Computed values

According to HSE06, tetragonal Hf4InSn (space group P4/mcc) (remark: doubtful: it includes the strain energy of another functional's geometry) has a ΔHf of -0.24 eV per atom. At the MACE-MPA-0 (machine-learned potential) level, monoclinic Ga3P2As (space group C2/m) shows a ΔHf of -0.26 eV per atom. At the HSE06 level, tetragonal NbNi2Al5 (space group I4/mmm) (remark: doubtful: it includes the strain energy of another functional's geometry) shows a ΔHf of -0.60 eV per atom. At the MACE-MPA-0 (machine-learned potential) level, monoclinic Zr4Ta2Si3C2 (space group C2) shows a ΔHf of -0.39 eV per atom. According to SevenNet-0 (machine-learned potential), MnFe5Ni4 (space group Pmmm) has a ΔHf of -0.03 eV per atom. According to r2SCAN+rVV10, trigonal NiAgCu2Al6 (space group P3m1) has a ΔHf of -0.24 eV per atom. According to BLYP, trigonal Ba2IrZn6 (space group P-3m1) (remark: doubtful: it includes the strain energy of another functional's geometry) has a ΔHf of -0.29 eV per atom. According to r2SCAN, orthorhombic Ni4Cu3Al7 (space group Amm2) has a ΔHf of -0.50 eV per atom. According to rSCAN, tetragonal Pb2Ca2SbBiS (space group I4mm) has a ΔHf of -0.76 eV per atom. At the LDA level, SrRuO3 (space group Imma) (remark: doubtful: it includes the strain energy of another functional's geometry) shows a ΔHf of -2.16 eV per atom. At the optB88-vdW level, monoclinic Sn5Si3Ge8 (space group Pm) shows a ΔHf of 0.13 eV per atom. At the optB88-vdW level, monoclinic Al3B5N5P3 (space group Cm) (remark: doubtful: it includes the strain energy of another functional's geometry) shows a ΔHf of -0.78 eV per atom. At the rVV10 level, YSiTe3 (space group P-31m) shows a ΔHf of -0.72 eV per atom. According to PBEsol, orthorhombic Ta3NbP4 (space group Imm2) has a ΔHf of -1.05 eV per atom. At the SevenNet-l3i5 (machine-learned potential) level, orthorhombic LaZnAl (space group Pnma) shows a ΔHf of -0.47 eV per atom. According to PBEsol, rhombohedral Sc2SbS (space group R-3m) has a ΔHf of -1.46 eV per atom. According to PET-OMat-S+D3(BJ) (machine-learned potential), K2TeS3 (space group P21/c) has a ΔHf of -0.85 eV per atom. At the MACE-MPA-0 (machine-learned potential) level, rhombohedral Ag6Cu (space group R-3) shows a ΔHf of 0.05 eV per atom. According to r2SCAN, hexagonal Rh3Sn (space group P63/mmc) has a ΔHf of -0.27 eV per atom. At the r2SCAN level, rhombohedral V2GaC (space group R-3m) shows a ΔHf of -0.54 eV per atom. At the LDA level, tetragonal Ag10Zn2AsP (space group I4/mmm) (remark: doubtful: it includes the strain energy of another functional's geometry) shows a ΔHf of 0.11 eV per atom. According to LDA, a 2D form of monoclinic TaSn3S2Se6 (space group P2/m) (1L) (remark: doubtful: it includes the strain energy of another functional's geometry) has a ΔHf of -0.42 eV per atom. According to r2SCAN, orthorhombic Ba2Au2Sn (space group Immm) has a ΔHf of -0.80 eV per atom. According to PET-OMat-S (machine-learned potential), hexagonal TaNb4V2N7 (space group P-6m2) has a ΔHf of -1.13 eV per atom. At the r2SCAN+rVV10 level, ZrRu (space group Cmcm) shows a ΔHf of -0.57 eV per atom. As measured, ZrRu (Pm-3m) has a formation enthalpy of -150 kJ/mol (calorimetry). According to r2SCAN+rVV10, monoclinic Mg3Se2Te (space group Cc) (remark: doubtful: it includes the strain energy of another functional's geometry) has a ΔHf of -1.30 eV per atom. At the HSE06 level, CuAlSeS (space group Cc) (remark: doubtful: it includes the strain energy of another functional's geometry) shows a ΔHf of -0.89 eV per atom. According to LDA, CaZn2Bi2 (space group P-3m1) (remark: doubtful: it includes the strain energy of another functional's geometry) has a ΔHf of -0.26 eV per atom. At the PBEsol level, monoclinic Mn2Ag2AsS6 (space group C2/m) (remark: not the ground state) shows a ΔHf of -0.32 eV per atom. According to PBEsol, hexagonal La2Cu3Al (space group P63/mmc) has a ΔHf of -0.26 eV per atom. According to HSE06, trigonal MgIn6Sn2 (space group P-3m1) (remark: doubtful: it includes the strain energy of another functional's geometry) has a ΔHf of 0.03 eV per atom. At the vdW-DF3-opt1 level, monoclinic HgZn2CdS4 (space group Pm) shows a ΔHf of -0.64 eV per atom.